{"compound": "c-BN", "system": "interstitial hydrogen atom complexed with substitutional carbon on the boron site, charge state -2, C1 symmetry, close to Cs", "method": "RPBE at r2SCAN's lattice", "bond length H-C (at the defect) [Å]": 1.039}